| formula | space group | system | theory | remark | EA [eV] |
|---|---|---|---|---|---|
| Cd4NaP3 | R-3m | (11-20) surface, slab thickness = 10.8 Å | sX-LDA | - | 4.58 |
| Pt3S2Te3Se | - | 2D sheet | hybrid DFT (HSE06) | doubtful | 4.37 |
| Hg2Zn3Se3Te2 | Cm | (010) surface, 8.5 Å film | hybrid DFT (HSE06) | - | 3.89 |
| TaLaO4 | I41/a | (101) surface, slab thickness = 14.6 Å | DFT (r2SCAN) | - | 0.76 |
| MnKCl3 | P4/mbm | (100) surface, slab thickness = 10.3 Å | DFT (r2SCAN) | not the ground state | 3.56 |
| ordered Sc0.6In0.2Ga0.2N | Imm2 | (010) surface, slab thickness = 4.5 Å | MS0 | - | 2.55 |
| Hg2Zn3S5 | Imm2 | (100) surface, 7.8 Å film | r²SCAN+rVV10 | - | 4.28 |
| CuZrF6 | C2/m | (001) surface, 12.4 Å film | DFT (r2SCAN) | - | 7.18 |
| AgLaO | P4/nmm | (100) surface, slab thickness = 12.0 Å | DFT (r2SCAN) | - | 2.14 |
| Cd4AsSe2I | I-42m | (100) surface, slab thickness = 6.2 Å | DFT (r2SCAN) | - | 3.67 |
| ordered Ga0.4Al0.6P | C2 | (100) surface, slab thickness = 4.3 Å | TASK | - | 4.17 |
| GdS2 | P21/c | (001) surface, slab thickness = 11.6 Å | HISS | - | 3.61 |
| CuScOS | P4/nmm | (100) surface, slab thickness = 14.4 Å | hybrid DFT (HSE06) | doubtful: the cells may differ in a second way, such as a distortion that only some of them made, so their differences needn't come from the stated change | 2.02 |
| CdBeSe2 | I-42d | (110) surface, slab thickness = 8.0 Å | HSEsol | - | 3.43 |
| Mo3Nb2S7Se3 | - | 2D sheet | hybrid DFT (HSE06) | doubtful | 5.78 |
| Be2MgS3 | Cc | (010) surface, slab thickness = 5.5 Å | DFT (r2SCAN) | - | 2.69 |